Computed values

harmonic transition-state theory on optB88-vdW//rev-vdW-DF2 predicts that bond scission in Mo(C6H6)2* to give Mo(C6H6)* and C6H6* on Mo(110) with a pre-existing CO adlayer of density 9.1 nm⁻² (lateral cell area: 1.75 nm²) (remark: the same calculation in rev-vdW-DF2 missed its lab check on clean surfaces' barriers; the program warned about an electronic state; the barrier may be too high, as the path starts above the reactants' lowest state; the path may rise further; only an estimate, as no saddle converged; may be too fast, as any rise to the separated fragments isn't counted) has a base-10 logarithm of the forward reaction rate constant in s⁻¹ at 200 °C of 2.9, a base-10 logarithm of the forward reaction rate constant in s⁻¹ at 300 °C of 4.5 and a base-10 logarithm of the forward reaction rate constant in s⁻¹ at 400 °C of 5.7.
r²SCAN on HSE06 geometries gives a substitutional Au impurity in cubic diamond (C) (charge -1, spin 1, about C3v symmetry, nucleus: C with 4 C at 1.52 to 1.55 Å, 3.94 Å from the atom with the most spin, mean of 6 alike) (remark: in a test radical the isotropic part was over 25% off the all-electron value) an isotropic ¹³C hyperfine coupling constant of 20.2 MHz and an axial component b of the carbon-13 hyperfine tensor (A∥ = a + 2b) of 1.89 MHz.
GGA-PBEsol gives a neutral 180° domain wall in monolayer GeSe of the SnS type (at -2% strain along the armchair axis with the other axis held, started between two rows, two walls per 10 cells) (remark: not checked against measurements; the walls overlap; the wall may be at a saddle, and functionals differ widely) a σDW (negative if stripe domains are more stable) of 15.32 meV/Å and a maximum polar displacement between domain walls normalized to the single-domain value of 0.43.
rev-vdW-DF2 gives the band of the antisymmetric N-C stretch of CH2 bonded to C and N (mixed with the rock of CH3 bonded to C; rock of CH2 bonded to C and N; 6 modes per cell) at the reacting site after the step Si-H* + Hf(NEt2)4 → Si-Hf(NEt2)3* + HNEt2 on 2×1-reconstructed (100) face of silicon with one hydrogen atom chemisorbed on every dimer atom (A_cell = 1.2 nm²) (remark: not checked against measurements; the product may have lower forms) an absolute IR intensity A per cell (E-field perpendicular to the surface) of 46 km/mol.
harmonic transition-state theory on optB88-vdW//rev-vdW-DF2 predicts that the NH2* + O* -> NH* + OH* step on the Al-terminated NiAl(100) slab (remark: the same calculation in rev-vdW-DF2 missed its lab check on barriers) has a log₁₀(k1/s⁻¹), forward step, per site with θ = 1 for each adsorbed reactant, T = 200 °C of -0.2, a log₁₀(k1/s⁻¹), forward step, per site with θ = 1 for each adsorbed reactant, T = 300 °C of 2.1, a log₁₀(k1/s⁻¹), forward step, per site with θ = 1 for each adsorbed reactant, T = 400 °C of 3.7 and a log10 of the reverse rate coefficient in s⁻¹ per surface site at 300 °C, for unit coverages of the reacting species of 8.4.
r²SCAN ΔSCF on r²SCAN+rVV10 geometries gives a surface Zr atom (bonded to 6 O, and to O of the adsorbate; 1.4 Å below the adsorbate-free surface's top heavy atom; one of 3 alike) beside intact adsorbed dicobalt hexacarbonyl tert-butylacetylene on bare m-ZrO2(-111) surface (adsorbed at a surface density of 0.75 × 10¹⁴ per cm²) (remark: its lab check passed, but had no case like this; at best metastable, as a reacted form is lower; less sure, as electrons probably drifted into a level that the hole pulls down; less sure for a transition metal in a compound) a Zr 3d5/2 BE shift from the substrate signal of 0.05 eV and a final-state relaxation term in BE(Zr 3d5/2) − BE(substrate Zr 3d5/2) of 0.00 eV.
harmonic transition-state theory on optB88-vdW//rev-vdW-DF2 predicts that dissociation of adsorbed AlHBr2 into AlHBr* and Br* on Al-terminated ZrAl3(110) (D0₂₃ structure) (remark: the same calculation in rev-vdW-DF2 missed its lab check on barriers) has a base-10 logarithm of the forward reaction rate constant in s⁻¹ at 200 °C of 10.0, a base-10 logarithm of the forward reaction rate constant in s⁻¹ at 300 °C of 10.5, a base-10 logarithm of the forward reaction rate constant in s⁻¹ at 400 °C of 10.8, a log10 of the reverse rate coefficient in s⁻¹ per surface site at 300 °C, for unit coverages of the reacting species of 11.4 and a log₁₀ of the surface reaction probability per collision from the gas phase at 300 °C of 0.0.
r²SCAN predicts that As on N's site next to Be on Ga's site in wurtzite GaN (space group P63mc) (charge +1, Cs symmetry, local vibrational mode: the 5th highest of 7, in a phonon gap) (remark: its lab check passed, but had no case like this; the structure may be metastable in r2SCAN; the structure changed as it relaxed) has a vibrational frequency in the harmonic approximation of 493 cm⁻¹ and a harmonic wavenumber after ¹⁴N → ¹⁵N isotope substitution at an N site 1.71 Å from the defect Be atom of 486 cm⁻¹.
ωB97X-D3(BJ) gives the transition state of the gas-phase protolysis Ru(CH2CHCH2)2(cod) + HCl → Ru(CH2CHCH2)(cod)Cl + CH3CHCH2 (singlet path, step 2 of 2; cod: 1,5-cyclooctadiene) a H-C bond distance (bond that forms during the reaction) of 1.12 Å and a Mayer bond index of the H-C bond that the reaction creates of 0.83.
r²SCAN on r²SCAN+rVV10 geometries predicts that a surface Ti atom (bonded to H and 9 Ti; 0.1 Å below the adsorbate-free surface's top heavy atom; one of 2 alike) beside the adsorbed product of the step SiH4 → SiH3* + H* on bare Ti(0001) (coverage 0.84 per nm²) (remark: the product may have lower forms) has a Q_Bader of Ti (ground state) of 0.00 e and a Q_Bader of Ti (final state, incl. core-hole charge) of -0.50 e.
rev-vdW-DF2 on r²SCAN+rVV10 geometries gives one H2 molecule on suspended monolayer h-BN containing an 16-atom pore of four rings fused as in pyrene, edged by 10 atoms each terminated with one H (side-asymmetric relaxed defect, upper side defined by convention) (remark: r2SCAN+rVV10 missed its lab check on the few such cases measured) an upper-side physisorption energy E_ads, negative for binding of -0.072 eV.
r²SCAN on HSE06 geometries predicts that a Ni atom occupying a Si lattice site in zinc blende Si0.5Ge0.5 (an ordered alloy, charge -1, spin 1/2, about Cs symmetry, nucleus: Ge with 1 Ni at 2.29 Å and 3 Si at 2.35 to 2.43 Å, 2.29 Å from the atom with the most spin) (remark: not the lowest state that a search found; not HSE06's ground state) has a Voronoi spin population of the atom of -0.025 electrons.
PBEsol on HSE06 geometries predicts that a Tc atom occupying a Ga lattice site in InGaZnO4 (space group No. 10) (Ga and Zn ordered in rows, charge +1, spin 3/2, about Cs symmetry, nucleus: O with 1 Ga at 1.87 Å, 1 Tc at 1.96 Å and 1 Zn at 2.05 Å, 1.96 Å from the atom with the most spin, mean of 2 alike) has a ¹⁷O hyperfine coupling (Axx + Ayy + Azz)/3 of -16.3 MHz, a uniaxial hyperfine constant b of the oxygen-17 nucleus (A∥ = a + 2b) of 3.84 MHz, an oxygen-17 quadrupole coupling constant (QCC) of 4.78 MHz and a Voronoi spin population of the atom of 0.146 electrons.
PBEsol ΔSCF on r²SCAN geometries predicts that an Al atom (bonded to 1 N at 1.81 Å and 3 O at 1.81 to 1.84 Å; bonded to the added N; 3.6 Å into the amorphous Al2O3 from the electrode's outer plane) at N on O's site (2.1 Å into the amorphous Al2O3 from the electrode's outer plane) in a stack of metal-insulator-metal stack (amorphous Al2O3, TiN(001) electrodes) (remark: atoms' shifts narrowly missed their lab check; one small model of the interface; the stack has a lower, rebuilt form; the frozen core made Al's shifts 12% off in test molecules) has an Al 2p core-level shift (CLS) referenced to the same atom in the defect-free cell of -0.93 eV, an initial-state part of the defect-induced Al 2p BE shift (same atom, with vs. without the defect) of -0.80 eV and an Al 2p ΔBE, final-state part (with defect minus without, same atom) of -0.13 eV.
r²SCAN predicts that a Zn atom (bonded to 4 O; 3.63 Å from the defect) at an O vacancy holding one H (charge +1; as H on metal; the missing O was bonded to 1 Ga and 2 Zn; nearest metals Zn at 1.7 Å, Zn at 1.8 Å, Ga at 2.9 Å, Zn at 3.0 Å and Zn at 3.5 Å) in amorphous gallium-zinc oxide (1:5 Ga:Zn) (remark: such values missed their lab check; a learned potential made the glass) has a QCC C_Q for Zn-67 of -25.0 MHz and an EFG tensor asymmetry of 0.13.
DD-RSH-CAM gives a C interstitial defect in ordered Hf0.5Zr0.5O2 (space group No. 2) (chemically ordered alloy) (remark: a lower state may be missing; a further charge may be stable; this method missed its lab check) a lowest stable charge state of -2 e.
HSE06 on r²SCAN geometries gives an O atom (bonded to 1 Ga and 3 Zn; 2.70 Å from the defect) at interstitial H (charge -1; as a hydroxyl; nearest metals In at 2.4 Å, Zn at 2.4 Å, In at 2.5 Å, Ga at 2.6 Å and In at 3.1 Å) in amorphous In-Ga-Zn oxide (In:Ga:Zn = 3:2:1) (remark: such values missed their lab check; a learned potential made the glass; metals trap two of the electrons, and in HSE06 such forms are almost never as stable as charge +1; the sign means little, as η is near 1) a ¹⁷O quadrupole coupling C_Q (eQV_zz/h) of 3.97 MHz.
LAK + Landauer transport gives RuAl (CsCl prototype) with Ru replaced by W at the Σ5 [001](210) STGB (2.51 at/nm² of solute) (remark: the same calculation in r2SCAN missed its lab check on pure metals' clean boundaries; the solute changed the boundary's structure; may not be converged) an excess specific resistance relative to the clean boundary of 1.39 fΩ m², a resistance-area product of 3.33 fΩ m², a mean reflection coefficient for electrons of 81.6 % and an area-normalised Landauer conductance, G/A of 0.2447 ×10¹⁵ S/m².
GGA-PBEsol gives F randomly substituted for Ir in Ir (space group No. 225) (c = 2.9/100 per lattice site) (remark: many defects may have changed form on relaxing; not fully relaxed) a mass per unit volume of 22.1 g/cm³ and a volume change relative to the perfect crystal with the same number of lattice sites (uncertainty at least 0.5 percentage points) of -0.3 %.
r²SCAN+rVV10 predicts that a shorted capacitor of polar (Pca21) HfO2 (001) between W(110) electrodes (8 cation planes thick, bcc W strained to fit the film, abrupt single-domain model, polarization counted from cubic fluorite, with 1/2 H added for each outermost cation at its top interface, polarized toward the top interface, at the interface that the polarization points away from) (remark: not checked against measurements) has a height of the first electrode layer above the film's outermost cations of 2.79 Å, a buckling of the first electrode layer of 0.25 Å, an areal charge density σ of the nearer electrode half from Bader analysis of 3.17 e/nm², a mean QTAIM charge of the outermost O atoms in the film of -1.25 e and a largest outward offset of the film's O from its terminal cation layer of 1.48 Å.
r²SCAN gives an additional cobalt atom in the amorphous ZrSiO4 matrix (total cell charge +1, mean over cells of the lowest-energy site) (remark: this method missed its lab check; a learned potential made the glass) a NN distance around Co of 1.91 Å.
HSE06 (partly with r²SCAN force constants) + T-matrix and Boltzmann transport gives a Mn atom occupying a Zn lattice site in ZnO (orientation-averaged, defect charge +1, spin moment 4 μB, concentration 1·10²⁰ cm⁻³, neglecting scattering by free electrons and holes) (remark: the same calculation in r2SCAN missed its lab check on dopants that give free carriers; the defect's scattering is probably a little low; leaves out scattering by the defect's spin or reorientation; from a small supercell, whose images affect the defect strongly) a phonon thermal conductivity at 200 K of 56.6 W/(m·K), a phonon thermal conductivity at 400 K of 28.6 W/(m·K) and a phonon thermal conductivity at 600 K of 18.6 W/(m·K).
r²SCAN on r²SCAN+rVV10 geometries gives a surface Ti atom (bonded to 5 O, and to O of the adsorbate; 1.6 Å below the adsorbate-free surface's top heavy atom; one of 2 alike) beside reacted MeSO3H (split into CH3O3S (on Ti) and H (on O)) on hydroxylated anatase TiO2 (001) facet with 4.7 singly coordinated OH groups per nm² (adsorbed at a surface density of 0.78 × 10¹⁴ per cm²) (remark: the real surface's full reconstruction is left out; other products may be lower) a Q_Bader of Ti (ground state) of 2.35 e, a Q_Bader of Ti (final state, incl. core-hole charge) of 2.15 e and a highest minus lowest initial-state Ti 2p3/2 core-level shift (CLS) among like atoms of 0.19 eV.
optB86b-vdW on r²SCAN geometries predicts that a Cd atom occupying an Al lattice site in Mo3Al (space group No. 223) (element-rich limits at μi = μi(pure element) or where a vacancy formation energy reaches zero, other compounds neglected) (remark: not checked against measurements) has a heat of solution of bulk cadmium at the Mo-rich limit of 1.30 eV and a heat of solution of bulk cadmium at the Al-rich limit of 2.21 eV.
LAK on r²SCAN geometries gives an O atom (bonded to 4 In; 3.36 Å from the defect) at an O vacancy (charge 0; the missing O was bonded to 3 In; nearest metals In at 1.7 Å, In at 2.3 Å, In at 2.5 Å, In at 3.0 Å and In at 3.2 Å) in amorphous In-Zn oxide (In:Zn = 2:1) (remark: such values missed their lab check; a learned potential made the glass; the structure isn't a minimum in HSE06) a ¹⁷O quadrupole coupling C_Q (eQV_zz/h) of 2.51 MHz.
PBEsol on rescaled r²SCAN geometries predicts that C migration by the interstitial mechanism in RuO2 (space group P42/mnm) (remark: not checked against measurements; run without spin, though r2SCAN would give the crystal moments; one hop wasn't confirmed by a DFT saddle, so a barrier may be higher) has a migration energy for three-dimensional diffusion excluding zero-point energy of 1.21 eV and an activation energy for three-dimensional migration including r2SCAN zero-point energy of 1.15 eV.
r²SCAN gives a substitutional fluorine impurity (F_O) in amorphous In-Ga-Zn-O of composition In:Ga:Zn = 5:1:3 (O site with Zn–O = 1.99 Å and In–O = 2.05, 2.09 Å before defect formation) (remark: a learned potential made the glass; not checked against measurements; one site in one model) a Fermi level, counted upwards from the conduction band minimum, at which the ion takes two electrons and parts into a neutral O vacancy and a distant ion (charge +1) of 0.65 eV.
RPBE//rev-vdW-DF2 predicts that the reaction Pt(acac)2(g) + 19 O3(g) → Pt(s) + 6 CO2(g) + 4 CO(g) + 19 O2(g) + 7 H2O(g) (acac: acetylacetonate) (remark: this method missed its lab check, putting depositions too far uphill) has an electronic contribution to the reaction energy of -63.75 eV, a free energy of reaction, ΔGr, at 200 °C and a partial pressure of 1 bar for each gas of -75.15 eV, a free energy of reaction, ΔGr, at 300 °C and a partial pressure of 1 bar for each gas of -77.51 eV and a free energy of reaction, ΔGr, at 400 °C and a partial pressure of 1 bar for each gas of -79.83 eV.
r²SCAN+rVV10 gives a Pca2_1 HfO2 (010) slab in vacuum (6 cation layers) (polar axis along c, 2 HF adsorbed on each surface per 26 Å² cell) (remark: not checked against measurements; the bare film is only metastable) a mean HF uptake energy per molecule, relative to the adsorbate-free film (negative if downhill) of -2.630 eV.
HSE06 on r²SCAN geometries gives an O atom (bonded to 3 Ga; 3.05 Å from the defect) at an O vacancy holding one H (charge -1; as H on metal; the missing O was bonded to 3 Ga; nearest metals Ga at 1.8 Å, Ga at 1.8 Å, Ga at 2.0 Å, Ga at 3.3 Å and Ga at 3.6 Å) in amorphous In-Ga oxide (In:Ga = 1:5) (remark: such values missed their lab check; a learned potential made the glass; metals trap two of the electrons, and in HSE06 such forms are almost never as stable as charge +1) a ¹⁷O quadrupole coupling C_Q (eQV_zz/h) of 6.94 MHz.
HSE gives an O atom (bonded to 2 Si at 1.60 to 1.61 Å with an angle of 150°; 3.1 Å from the defect's centre; 3.6 Å into the amorphous SiO2 from the interface at the Si face (0001) of 4H-SiC) at an O vacancy with added 2 H (charge 0; 1.0 Å into the amorphous SiO2 from the interface at the Si face (0001) of 4H-SiC) in a stack of SiO2/4H-SiC stack with (0001) and (000-1) interfaces (remark: one small model of the interface) an oxygen partial atomic charge (IAO scheme, ground state) of -0.93 e.
HSE predicts that N_O near the a-HfO2/a-SiO2 interface (distance to interface 1 = 0.7 Å, in a-HfO2, nearest neighbors 1 × Hf, 1 × Si) (remark: one site in one model) has a net magnetic moment (spin only) in charge state +2 of 1 μ_B, a shortest bond length of the N atom, to O, charge state +2 of 1.357 Å, an IAO charge on the nitrogen atom (q = +2) of -0.34 e and a largest local magnetic moment by Hirshfeld analysis, on N, charge state +2 of 0.62 μ_B.